Relaxed structures from a DFT study of SiHI2 adsorbed on Ni/Si-terminated NiSi(111) precovered with 5.2 I per nm²

They can include metastable forms and reference structures, such as a clean host or a free molecule. Learned potentials proposed many of the starting structures, and made any amorphous part.

A slab (HI8Ni42Si49), relaxed in rev-vdW-DF2 with the first 51 atoms held:
100
Lattice="12.2077 0 0 -3.6401 9.4845 0 0 0 25" pbc="T T F"
Si 10.925 0.632 6
Si 5.643 3.794 6
Si 0.36 6.955 6
Ni 10.224 2.833 6.214
Ni 4.942 5.995 6.214
Ni -0.341 9.156 6.214
Si 5.426 0.475 6.349
Si 0.144 3.637 6.349
Si 7.069 6.798 6.349
Si 1.746 1.488 6.425
Si 8.671 4.65 6.425
Si 3.389 7.811 6.425
Ni 3.874 2.291 6.56
Ni -1.409 5.453 6.56
Ni 5.516 8.614 6.56
Si 8.455 1.331 6.774
Si 3.172 4.492 6.774
Si -2.11 7.654 6.774
Ni 6.365 2.25 7.511
Ni 1.083 5.412 7.511
Ni 8.008 8.573 7.511
Ni -0.119 1.743 7.78
Ni 6.806 4.905 7.78
Ni 1.523 8.066 7.78
Si 9.998 2.662 8.517
Si 4.716 5.824 8.517
Si -0.567 8.985 8.517
Ni 2.372 1.702 8.731
Ni 9.297 4.863 8.731
Ni 4.015 8.025 8.731
Si 6.102 0.357 8.942
Si 4.499 2.505 8.866
Si 0.82 3.518 8.942
Si -0.783 5.667 8.866
Si 7.745 6.68 8.942
Si 6.142 8.828 8.866
Ni 8.229 1.16 9.077
Ni 2.947 4.321 9.077
Ni -2.336 7.483 9.077
Si 0.603 0.2 9.291
Si 7.528 3.361 9.291
Si 2.246 6.522 9.291
Ni 10.721 1.119 10.028
Ni 5.438 4.28 10.028
Ni 0.156 7.441 10.028
Ni 4.236 0.612 10.296
Ni -1.046 3.773 10.296
Ni 5.879 6.934 10.296
Si 2.147 1.531 11.033
Si 9.072 4.692 11.033
Si 3.789 7.854 11.033
Ni 6.713 0.586 11.2
Ni 1.459 3.755 11.23
Ni 8.339 6.887 11.29
Si 8.847 1.374 11.394
Si 5.149 2.386 11.438
Si 3.584 4.567 11.389
Si -0.126 5.557 11.421
Si -1.712 7.706 11.418
Si 6.805 8.712 11.408
Ni 0.394 0.044 11.594
Ni 7.305 3.156 11.553
Ni 2.014 6.378 11.636
Si -0.295 2.242 11.768
Si 6.554 5.386 11.832
Si 1.323 8.574 11.787
Ni 2.842 0.007 12.656
Ni 9.732 3.136 12.66
Ni 4.462 6.329 12.656
Ni -2.02 5.77 12.815
Ni 4.919 8.964 12.826
Ni 3.284 2.618 12.851
Si 6.539 0.316 13.542
Ni 5.771 2.567 13.611
Si 1.241 3.477 13.572
Ni 0.39 5.647 13.634
Ni 7.417 8.833 13.576
Si 8.192 6.616 13.697
Si 7.863 3.602 13.842
Si 9.587 1.147 13.933
Ni -0.481 1.874 13.961
Si 4.157 4.353 14.019
Si 2.528 6.126 14.001
Si -1.068 7.499 13.995
Ni 1.147 8.155 13.963
Si -2.68 9.37 14.014
Ni 6.322 5.183 14.099
Si 4.223 0.981 14.283
Si -1.151 4.117 14.316
Si 5.8 7.436 14.316
I 8.324 2.146 16.114
I 2.329 7.418 16.233
I 0.463 1.249 16.263
I 5.299 4.554 16.434
Si -1.135 4.799 16.625
I 4.038 1.024 16.804
H 0.171 5.494 16.834
I 5.964 8.212 16.752
I 9.313 6.544 16.973
I -1.286 3.41 18.704

A slab (HI8Ni42Si49), relaxed in rev-vdW-DF2 with the first 51 atoms held:
100
Lattice="12.2077 0 0 -3.6401 9.4845 0 0 0 25" pbc="T T F"
Si 10.925 0.632 6
Si 5.643 3.794 6
Si 0.36 6.955 6
Ni 10.224 2.833 6.214
Ni 4.942 5.995 6.214
Ni -0.341 9.156 6.214
Si 5.426 0.475 6.349
Si 0.144 3.637 6.349
Si 7.069 6.798 6.349
Si 1.746 1.488 6.425
Si 8.671 4.65 6.425
Si 3.389 7.811 6.425
Ni 3.874 2.291 6.56
Ni -1.409 5.453 6.56
Ni 5.516 8.614 6.56
Si 8.455 1.331 6.774
Si 3.172 4.492 6.774
Si -2.11 7.654 6.774
Ni 6.365 2.25 7.511
Ni 1.083 5.412 7.511
Ni 8.008 8.573 7.511
Ni -0.119 1.743 7.78
Ni 6.806 4.905 7.78
Ni 1.523 8.066 7.78
Si 9.998 2.662 8.517
Si 4.716 5.824 8.517
Si -0.567 8.985 8.517
Ni 2.372 1.702 8.731
Ni 9.297 4.863 8.731
Ni 4.015 8.025 8.731
Si 6.102 0.357 8.942
Si 4.499 2.505 8.866
Si 0.82 3.518 8.942
Si -0.783 5.667 8.866
Si 7.745 6.68 8.942
Si 6.142 8.828 8.866
Ni 8.229 1.16 9.077
Ni 2.947 4.321 9.077
Ni -2.336 7.483 9.077
Si 0.603 0.2 9.291
Si 7.528 3.361 9.291
Si 2.246 6.522 9.291
Ni 10.721 1.119 10.028
Ni 5.438 4.28 10.028
Ni 0.156 7.441 10.028
Ni 4.236 0.612 10.296
Ni -1.046 3.773 10.296
Ni 5.879 6.934 10.296
Si 2.147 1.531 11.033
Si 9.072 4.692 11.033
Si 3.789 7.854 11.033
Ni 6.724 0.571 11.201
Ni 1.46 3.758 11.21
Ni 8.321 6.886 11.318
Si 8.851 1.382 11.396
Si 3.592 4.593 11.373
Si -0.119 5.546 11.439
Si -1.728 7.686 11.397
Si 6.81 8.719 11.395
Si 5.166 2.386 11.465
Ni 0.395 0.047 11.615
Ni 7.299 3.16 11.574
Ni 2.024 6.343 11.568
Si -0.276 2.252 11.768
Si 6.519 5.379 11.818
Si 1.337 8.553 11.796
Ni -0.803 9.466 12.588
Ni 9.77 3.133 12.652
Ni 3.272 2.637 12.812
Ni -2.025 5.77 12.816
Ni 4.387 6.355 12.756
Ni 4.951 8.968 12.812
Si 6.575 0.287 13.574
Si 1.278 3.601 13.561
Ni 7.422 8.787 13.579
Ni 5.775 2.581 13.698
Ni 0.412 5.736 13.656
Si 8.17 6.558 13.74
Si 7.909 3.574 13.842
Si 9.669 1.136 13.922
Si 4.025 4.42 13.931
Ni -0.395 1.905 13.972
Ni 6.294 5.113 14.048
Si -1.064 7.52 13.962
Ni 1.137 8.223 13.993
Si -2.677 9.315 14.034
Si 4.213 1 14.128
Si -1.118 4.152 14.303
Si 2.47 6.347 14.317
Si 5.788 7.394 14.312
I 8.584 2.103 16.177
I 5.375 3.907 16.194
I 0.668 1.219 16.258
Si -1.321 5.07 16.517
I 0.675 9.434 16.474
H -0.394 6.234 16.566
I 5.579 7.992 16.751
I 2.376 6.012 16.891
I 8.717 6.226 16.982
I -0.794 3.795 18.588

A slab (HI8Ni42Si49), relaxed in rev-vdW-DF2 with the first 51 atoms held:
100
Lattice="12.2077 0 0 -3.6401 9.4845 0 0 0 25" pbc="T T F"
Si 10.925 0.632 6
Si 5.643 3.794 6
Si 0.36 6.955 6
Ni 10.224 2.833 6.214
Ni 4.942 5.995 6.214
Ni -0.341 9.156 6.214
Si 5.426 0.475 6.349
Si 0.144 3.637 6.349
Si 7.069 6.798 6.349
Si 1.746 1.488 6.425
Si 8.671 4.65 6.425
Si 3.389 7.811 6.425
Ni 3.874 2.291 6.56
Ni -1.409 5.453 6.56
Ni 5.516 8.614 6.56
Si 8.455 1.331 6.774
Si 3.172 4.492 6.774
Si -2.11 7.654 6.774
Ni 6.365 2.25 7.511
Ni 1.083 5.412 7.511
Ni 8.008 8.573 7.511
Ni -0.119 1.743 7.78
Ni 6.806 4.905 7.78
Ni 1.523 8.066 7.78
Si 9.998 2.662 8.517
Si 4.716 5.824 8.517
Si -0.567 8.985 8.517
Ni 2.372 1.702 8.731
Ni 9.297 4.863 8.731
Ni 4.015 8.025 8.731
Si 6.102 0.357 8.942
Si 4.499 2.505 8.866
Si 0.82 3.518 8.942
Si -0.783 5.667 8.866
Si 7.745 6.68 8.942
Si 6.142 8.828 8.866
Ni 8.229 1.16 9.077
Ni 2.947 4.321 9.077
Ni -2.336 7.483 9.077
Si 0.603 0.2 9.291
Si 7.528 3.361 9.291
Si 2.246 6.522 9.291
Ni 10.721 1.119 10.028
Ni 5.438 4.28 10.028
Ni 0.156 7.441 10.028
Ni 4.236 0.612 10.296
Ni -1.046 3.773 10.296
Ni 5.879 6.934 10.296
Si 2.147 1.531 11.033
Si 9.072 4.692 11.033
Si 3.789 7.854 11.033
Ni 6.725 0.592 11.198
Ni 8.339 6.881 11.243
Ni 1.438 3.746 11.264
Si 8.865 1.381 11.404
Si 5.155 2.394 11.425
Si 3.58 4.571 11.385
Si -0.13 5.561 11.39
Si -1.713 7.701 11.403
Si 6.801 8.707 11.434
Ni -3.248 9.471 11.525
Ni 7.311 3.154 11.552
Ni 2.02 6.37 11.617
Si -0.324 2.217 11.839
Si 6.565 5.381 11.823
Si 1.352 8.575 11.78
Ni 9.726 3.137 12.69
Ni 4.472 6.342 12.662
Ni -0.821 9.452 12.711
Ni 3.292 2.626 12.827
Ni -2.016 5.822 12.803
Ni 4.933 8.995 12.835
Si 6.532 0.3 13.54
Ni 5.763 2.555 13.603
Si 1.274 3.464 13.608
Ni 0.445 5.638 13.585
Si 8.167 6.64 13.631
Ni 7.447 8.918 13.604
Si 0.924 0.374 13.823
Si 7.838 3.573 13.857
Si 9.572 1.17 14.025
Si 4.16 4.372 14.005
Si 2.556 6.202 14.016
Si -0.977 7.463 13.993
Ni 1.187 8.165 13.965
Ni 6.336 5.188 14.086
Ni -0.535 2.024 14.181
Si -1.169 4.249 14.244
Si 4.204 0.992 14.276
Si 5.825 7.45 14.293
I 8.153 1.974 16.155
I -2.314 7.909 16.219
Si 0.001 2.495 16.304
I 2.142 7.395 16.332
I 5.291 4.55 16.418
H 1.313 3.193 16.515
I 3.713 1.193 16.733
I 5.986 8.149 16.719
I -1.409 4.651 16.909
I -0.236 1.231 18.452

A slab (HI8Ni42Si49), relaxed in rev-vdW-DF2 with the first 51 atoms held:
100
Lattice="12.2077 0 0 -3.6401 9.4845 0 0 0 25" pbc="T T F"
Si 10.925 0.632 6
Si 5.643 3.794 6
Si 0.36 6.955 6
Ni 10.224 2.833 6.214
Ni 4.942 5.995 6.214
Ni -0.341 9.156 6.214
Si 5.426 0.475 6.349
Si 0.144 3.637 6.349
Si 7.069 6.798 6.349
Si 1.746 1.488 6.425
Si 8.671 4.65 6.425
Si 3.389 7.811 6.425
Ni 3.874 2.291 6.56
Ni -1.409 5.453 6.56
Ni 5.516 8.614 6.56
Si 8.455 1.331 6.774
Si 3.172 4.492 6.774
Si -2.11 7.654 6.774
Ni 6.365 2.25 7.511
Ni 1.083 5.412 7.511
Ni 8.008 8.573 7.511
Ni -0.119 1.743 7.78
Ni 6.806 4.905 7.78
Ni 1.523 8.066 7.78
Si 9.998 2.662 8.517
Si 4.716 5.824 8.517
Si -0.567 8.985 8.517
Ni 2.372 1.702 8.731
Ni 9.297 4.863 8.731
Ni 4.015 8.025 8.731
Si 6.102 0.357 8.942
Si 4.499 2.505 8.866
Si 0.82 3.518 8.942
Si -0.783 5.667 8.866
Si 7.745 6.68 8.942
Si 6.142 8.828 8.866
Ni 8.229 1.16 9.077
Ni 2.947 4.321 9.077
Ni -2.336 7.483 9.077
Si 0.603 0.2 9.291
Si 7.528 3.361 9.291
Si 2.246 6.522 9.291
Ni 10.721 1.119 10.028
Ni 5.438 4.28 10.028
Ni 0.156 7.441 10.028
Ni 4.236 0.612 10.296
Ni -1.046 3.773 10.296
Ni 5.879 6.934 10.296
Si 2.147 1.531 11.033
Si 9.072 4.692 11.033
Si 3.789 7.854 11.033
Ni 6.73 0.585 11.191
Ni 8.359 6.889 11.23
Ni 1.419 3.741 11.271
Si 8.874 1.373 11.406
Si 3.568 4.533 11.406
Si -0.126 5.557 11.415
Si -1.697 7.699 11.424
Si 6.813 8.711 11.413
Si 5.178 2.388 11.455
Ni 7.327 3.149 11.534
Ni -3.247 9.461 11.521
Ni 2.02 6.367 11.64
Si -0.329 2.211 11.845
Si 6.582 5.374 11.814
Si 1.344 8.567 11.77
Ni 4.456 6.32 12.618
Ni 9.727 3.119 12.681
Ni -0.814 9.441 12.746
Ni 3.288 2.599 12.815
Ni -1.998 5.804 12.81
Ni 4.931 8.983 12.788
Si 6.583 0.383 13.569
Ni 0.409 5.599 13.642
Si 8.199 6.618 13.592
Ni 7.437 8.86 13.611
Ni 5.803 2.619 13.655
Si 1.26 3.437 13.651
Si 0.892 0.322 13.799
Si 7.884 3.607 13.885
Si 4.191 4.347 13.994
Ni 6.324 5.173 14.045
Si 2.541 6.125 14.043
Ni 1.23 8.199 13.959
Si 9.574 1.141 14.061
Si -0.965 7.455 14.066
Ni -0.55 2.01 14.172
Si 5.825 7.404 14.176
Si 4.254 1.015 14.272
Si -1.271 4.203 14.36
I 8.117 0.971 16.198
Si 0.205 1.93 16.319
I 2.188 7.486 16.267
H 1.506 1.201 16.363
I -1.782 7.873 16.438
I 9.5 4.365 16.486
I 5.927 6.329 16.518
I 4.273 1.654 16.707
I 1.027 4.069 17.369
I 11.27 0.707 18.195

A slab (HI8Ni42Si49), relaxed in rev-vdW-DF2 with the first 51 atoms held:
100
Lattice="12.2077 0 0 -3.6401 9.4845 0 0 0 25" pbc="T T F"
Si 10.925 0.632 6
Si 5.643 3.794 6
Si 0.36 6.955 6
Ni 10.224 2.833 6.214
Ni 4.942 5.995 6.214
Ni -0.341 9.156 6.214
Si 5.426 0.475 6.349
Si 0.144 3.637 6.349
Si 7.069 6.798 6.349
Si 1.746 1.488 6.425
Si 8.671 4.65 6.425
Si 3.389 7.811 6.425
Ni 3.874 2.291 6.56
Ni -1.409 5.453 6.56
Ni 5.516 8.614 6.56
Si 8.455 1.331 6.774
Si 3.172 4.492 6.774
Si -2.11 7.654 6.774
Ni 6.365 2.25 7.511
Ni 1.083 5.412 7.511
Ni 8.008 8.573 7.511
Ni -0.119 1.743 7.78
Ni 6.806 4.905 7.78
Ni 1.523 8.066 7.78
Si 9.998 2.662 8.517
Si 4.716 5.824 8.517
Si -0.567 8.985 8.517
Ni 2.372 1.702 8.731
Ni 9.297 4.863 8.731
Ni 4.015 8.025 8.731
Si 6.102 0.357 8.942
Si 4.499 2.505 8.866
Si 0.82 3.518 8.942
Si -0.783 5.667 8.866
Si 7.745 6.68 8.942
Si 6.142 8.828 8.866
Ni 8.229 1.16 9.077
Ni 2.947 4.321 9.077
Ni -2.336 7.483 9.077
Si 0.603 0.2 9.291
Si 7.528 3.361 9.291
Si 2.246 6.522 9.291
Ni 10.721 1.119 10.028
Ni 5.438 4.28 10.028
Ni 0.156 7.441 10.028
Ni 4.236 0.612 10.296
Ni -1.046 3.773 10.296
Ni 5.879 6.934 10.296
Si 2.147 1.531 11.033
Si 9.072 4.692 11.033
Si 3.789 7.854 11.033
Ni 1.457 3.751 11.189
Ni 6.682 0.567 11.259
Ni 8.361 6.909 11.262
Si 8.843 1.375 11.398
Si 5.151 2.384 11.423
Si 3.594 4.544 11.416
Si -0.111 5.553 11.431
Si -1.703 7.724 11.407
Si 6.799 8.717 11.397
Ni 7.314 3.145 11.53
Ni 2.039 6.312 11.522
Ni 0.377 0.049 11.636
Si -0.273 2.257 11.761
Si 6.602 5.389 11.845
Si 1.278 8.528 11.86
Ni 2.823 0.022 12.676
Ni 9.749 3.14 12.684
Ni 4.435 6.285 12.719
Ni 3.296 2.667 12.818
Ni -2 5.758 12.812
Ni 4.901 8.959 12.779
Si 1.306 3.527 13.547
Si 6.501 0.262 13.631
Ni 5.806 2.537 13.594
Ni 0.491 5.738 13.611
Ni 7.341 8.756 13.611
Si 8.2 6.612 13.677
Si 7.84 3.497 13.845
Si 2.524 6.71 13.814
Si 9.632 1.128 13.898
Ni -0.405 1.847 13.94
Si -1.097 7.505 13.962
Si -2.743 9.293 14.031
Si 4.288 4.288 14.087
Ni 6.383 5.182 14.106
Ni 1.021 8.343 14.14
Si -1.023 4.147 14.256
Si 4.149 1.167 14.359
Si 5.639 7.427 14.354
I 8.512 1.958 16.093
I 0.245 0.963 16.336
I 3.238 4.267 16.507
I 7.401 5.553 16.464
I 4.551 7.892 16.593
I -1.024 4.684 16.713
Si 3.963 1.439 16.768
I 0.615 8.25 16.754
H 2.73 1.398 17.589
I 5.705 1.995 18.479

A slab (I6Ni42Si48), relaxed in rev-vdW-DF2 with the first 51 atoms held:
96
Lattice="12.2077 0 0 -3.6401 9.4845 0 0 0 25" pbc="T T F"
Si 10.925 0.632 6
Si 5.643 3.794 6
Si 0.36 6.955 6
Ni 10.224 2.833 6.214
Ni 4.942 5.995 6.214
Ni -0.341 9.156 6.214
Si 5.426 0.475 6.349
Si 0.144 3.637 6.349
Si 7.069 6.798 6.349
Si 1.746 1.488 6.425
Si 8.671 4.65 6.425
Si 3.389 7.811 6.425
Ni 3.874 2.291 6.56
Ni -1.409 5.453 6.56
Ni 5.516 8.614 6.56
Si 8.455 1.331 6.774
Si 3.172 4.492 6.774
Si -2.11 7.654 6.774
Ni 6.365 2.25 7.511
Ni 1.083 5.412 7.511
Ni 8.008 8.573 7.511
Ni -0.119 1.743 7.78
Ni 6.806 4.905 7.78
Ni 1.523 8.066 7.78
Si 9.998 2.662 8.517
Si 4.716 5.824 8.517
Si -0.567 8.985 8.517
Ni 2.372 1.702 8.731
Ni 9.297 4.863 8.731
Ni 4.015 8.025 8.731
Si 6.102 0.357 8.942
Si 4.499 2.505 8.866
Si 0.82 3.518 8.942
Si -0.783 5.667 8.866
Si 7.745 6.68 8.942
Si 6.142 8.828 8.866
Ni 8.229 1.16 9.077
Ni 2.947 4.321 9.077
Ni -2.336 7.483 9.077
Si 0.603 0.2 9.291
Si 7.528 3.361 9.291
Si 2.246 6.522 9.291
Ni 10.721 1.119 10.028
Ni 5.438 4.28 10.028
Ni 0.156 7.441 10.028
Ni 4.236 0.612 10.296
Ni -1.046 3.773 10.296
Ni 5.879 6.934 10.296
Si 2.147 1.531 11.033
Si 9.072 4.692 11.033
Si 3.789 7.854 11.033
Ni 6.711 0.587 11.209
Ni 1.453 3.752 11.257
Ni 8.338 6.878 11.254
Si 8.845 1.352 11.391
Si 5.16 2.388 11.442
Si 3.588 4.579 11.383
Si -0.123 5.555 11.401
Si -1.719 7.685 11.41
Ni 0.403 0.006 11.547
Ni 7.301 3.155 11.55
Si 6.813 8.706 11.468
Ni 2.029 6.373 11.602
Si -0.3 2.225 11.775
Si 6.562 5.383 11.823
Si 1.346 8.575 11.799
Ni 9.732 3.124 12.6
Ni 4.469 6.346 12.682
Ni -0.83 9.421 12.695
Ni 3.303 2.626 12.817
Ni -2.001 5.781 12.807
Ni 4.924 8.978 12.868
Si 6.531 0.334 13.577
Ni 5.765 2.559 13.65
Si 1.279 3.405 13.626
Ni 0.455 5.618 13.577
Ni 7.462 8.897 13.647
Si 8.207 6.642 13.653
Si 0.949 0.266 13.916
Si 7.881 3.548 13.851
Si 9.585 1.167 13.989
Ni -0.516 1.946 13.972
Si 4.147 4.384 13.99
Si 2.541 6.239 14.011
Ni 1.131 8.187 13.978
Ni 6.357 5.165 14.076
Si -1.037 7.394 14.131
Si -1.096 4.133 14.239
Si 4.146 0.999 14.281
Si 5.859 7.43 14.328
I 8.557 2.233 16.231
I 2.199 7.541 16.292
I 5.298 4.394 16.376
I -1.911 6.972 16.527
I 3.231 1.18 16.631
I 6.062 8.091 16.771
